DFT results

| formula | space group | experiment | theory | result |
|---|---|---|---|---|
| Li3Ti3Ta5Ir8Si8 | R3m | - | r2SCAN | mass density 11.27 g/cm^3; E_hull (compound itself excluded from the hull) 29 meV atom⁻¹ |
| IrAsTe | P213 | IrAsTe (pyrite type, Pa-3): density = 11.19 g/cm³ (298 K, X-ray density) | r2SCAN+rVV10 | mass density 11.09 g/cm^3; E_hull (compound itself excluded from the hull) -65 meV atom⁻¹; atomization energy per atom 4.90 eV atom⁻¹ |
| Ag(BF4)F2 | C2/m | - | r2SCAN+rVV10 | mass density 3.81 g/cm^3; E_hull (compound itself excluded from the hull) 11 meV atom⁻¹; atomization energy per atom 3.93 eV atom⁻¹ |
| Ba2SiO4 | P63 | Ba2SiO4 (Pnma): density = 5.4 g/cm³ | r2SCAN | mass density 5.34 g/cm^3; E_hull (compound itself excluded from the hull) 32 meV atom⁻¹; atomization energy per atom 6.10 eV atom⁻¹ |
| MgZnAs4 | F222 | - | r2SCAN | mass density 4.75 g/cm^3; E_hull (compound itself excluded from the hull) 56 meV atom⁻¹; atomization energy per atom 2.73 eV atom⁻¹ |
| SnSi9 | P21 | - | r2SCAN | mass density 2.89 g/cm^3; E_hull (compound itself excluded from the hull) 54 meV atom⁻¹; atomization energy per atom 4.47 eV atom⁻¹ |
| CoGe2O6 | P42/mnm | - | r2SCAN | mass density 6.09 g/cm^3; E_hull (compound itself excluded from the hull) 36 meV atom⁻¹; atomization energy per atom 4.83 eV atom⁻¹ |
| Pt5Cd3 | I4/mmm | - | r2SCAN | mass density 16.53 g/cm^3; E_hull (compound itself excluded from the hull) -3 meV atom⁻¹; atomization energy per atom 4.28 eV atom⁻¹; D(E_F) 0.56 per eV per atom |
| Hf3Zr7TlC9Sb | P3m1 | - | r2SCAN | mass density 8.75 g/cm^3; E_hull (compound itself excluded from the hull) 44 meV atom⁻¹; atomization energy per atom 7.21 eV atom⁻¹; D(E_F) 0.27 per eV per atom |
| LaCu31O48 | R3 | - | r2SCAN+U | mass density 6.21 g/cm^3; E_hull (compound itself excluded from the hull) 195 meV atom⁻¹ |
| Ag3Sb | P63/mmc | Ag3Sb (dyscrasite, Pmm2): density = 9.712 g/cm³ (measured on natural mineral) | r2SCAN | mass density 9.52 g/cm^3; E_hull (compound itself excluded from the hull) 48 meV atom⁻¹; atomization energy per atom 2.74 eV atom⁻¹; D(E_F) 0.24 per eV per atom |
| SrLaAsS | R3m | - | r2SCAN+rVV10 | mass density 4.83 g/cm^3; E_hull (compound itself excluded from the hull) 75 meV atom⁻¹; atomization energy per atom 5.16 eV atom⁻¹ |
| Ti2W3N6 | P63/mcm | - | r2SCAN | mass density 10.71 g/cm^3; E_hull (compound itself excluded from the hull) -21 meV atom⁻¹; atomization energy per atom 6.70 eV atom⁻¹; D(E_F) 0.11 per eV per atom |
| Mo5O12 | Ia-3d | - | r2SCAN+U | mass density 3.91 g/cm^3; E_hull (compound itself excluded from the hull) 49 meV atom⁻¹ |
| NbTe2 | Cmcm | NbTe2 (hexagonal): density = 7.6 g/cm³ (298 K) | optB86b-vdW | mass density 7.42 g/cm^3; E_hull (compound itself excluded from the hull) 63 meV atom⁻¹; D(E_F) 0.72 per eV per atom |
| Ac3AuSiSe7 | P63 | - | r2SCAN+rVV10 | mass density 7.32 g/cm^3; E_hull (compound itself excluded from the hull) -43 meV atom⁻¹; atomization energy per atom 4.96 eV atom⁻¹ |
| Cu2Ta4O11 | C2/c | - | r2SCAN+U | mass density 8.16 g/cm^3; E_hull (compound itself excluded from the hull) 21 meV atom⁻¹ |
| CdZnS2 | Cmmm | - | r2SCAN+rVV10 | mass density 4.33 g/cm^3; E_hull (compound itself excluded from the hull) 65 meV atom⁻¹; atomization energy per atom 3.09 eV atom⁻¹ |
| BiCu2SbS4 | Pmn21 | - | r2SCAN+D4 | mass density 5.78 g/cm^3 |
| Ag3TaTe4 | P-43m | - | r2SCAN+rVV10 | mass density 6.58 g/cm^3; atomization energy per atom 3.70 eV atom⁻¹ |
| dhcp Al | - | Al (Fm-3m): density = 2.707 g/cm³ (293 K, 99.5% pure); Al (fcc, Fm-3m): cohesive energy = 324 kJ/mol (0 K) | r2SCAN | mass density 2.80 g/cm^3; E_hull (compound itself excluded from the hull) 16 meV atom⁻¹; atomization energy per atom 3.58 eV atom⁻¹; D(E_F) 0.35 per eV per atom |
| Na5Nb8O16 | P-3m1 | - | r2SCAN | mass density 5.18 g/cm^3; E_hull (compound itself excluded from the hull) 92 meV atom⁻¹; atomization energy per atom 6.03 eV atom⁻¹; D(E_F) 0.22 per eV per atom |
| CaTmAu2 | Fm-3m | - | r2SCAN | mass density 11.24 g/cm^3; E_hull (compound itself excluded from the hull) 57 meV atom⁻¹; D(E_F) 0.63 per eV per atom |
| beta-ZnCl2 | P21/c | density = 2.98 g/cm³ (γ, calculated from lattice parameters); ZnCl2 (phase not stated): cohesive energy = 188.6 kcal/mol (298 K, atomization enthalpy) | r2SCAN+rVV10 | mass density 3.16 g/cm^3; E_hull (compound itself excluded from the hull) -737 meV atom⁻¹; atomization energy per atom 2.86 eV atom⁻¹ |
| Bi8As16O35 | P1 | - | r2SCAN+rVV10 | mass density 6.19 g/cm^3; E_hull (compound itself excluded from the hull) 34 meV atom⁻¹; atomization energy per atom 4.18 eV atom⁻¹ |
| Cu2MgSiTe4 | Pmn21 | - | r2SCAN+rVV10 | mass density 5.48 g/cm^3; E_hull (compound itself excluded from the hull) 83 meV atom⁻¹; atomization energy per atom 3.37 eV atom⁻¹ |
| Ta4C5 | I4/m | - | r2SCAN | mass density 12.02 g/cm^3; E_hull (compound itself excluded from the hull) 386 meV atom⁻¹; atomization energy per atom 7.99 eV atom⁻¹; D(E_F) 0.26 per eV per atom |
| Li2Si2O5 | Pbcn | Li2Si2O5 (phase not stated): density = 2.454 g/cm³ | r2SCAN | mass density 2.51 g/cm^3; E_hull (compound itself excluded from the hull) 2 meV atom⁻¹; atomization energy per atom 5.80 eV atom⁻¹ |
| FePt2Cd | I4/mmm | - | r2SCAN | mass density 14.94 g/cm^3; E_hull (compound itself excluded from the hull) 80 meV atom⁻¹; atomization energy per atom 4.57 eV atom⁻¹; D(E_F) 0.21 per eV per atom |
| CsThCo4Ge2P2 | P4/mmm | - | r2SCAN | mass density 6.97 g/cm^3; E_hull (compound itself excluded from the hull) 74 meV atom⁻¹; atomization energy per atom 4.52 eV atom⁻¹; D(E_F) 0.33 per eV per atom |
| WMn4Pb4 | C2/m | - | r2SCAN | mass density 10.20 g/cm^3; E_hull (compound itself excluded from the hull) 265 meV atom⁻¹; atomization energy per atom 3.31 eV atom⁻¹; D(E_F) 0.52 per eV per atom |
| Nb12Si11B | Amm2 | - | PBEsol | mass density 6.70 g/cm^3; E_hull (compound itself excluded from the hull) 88 meV atom⁻¹; D(E_F) 0.51 per eV per atom |